Simulation summary

Q: What does r2SCAN+rVV10 give for Mo2WAl (Imm2) (remark: doubtful: it includes the strain energy of another functional's geometry)?
A: The formation energy referenced to the Immm phases of Mo3Al and W3Al is -4.888 meV/atom.